First-principles data

orthorhombic Si4Ti2VZr [Pmmm, No. 47], under 5 GPa pressure | DFT (PBEsol) | mean atomic volume 14.2 Å³ per atom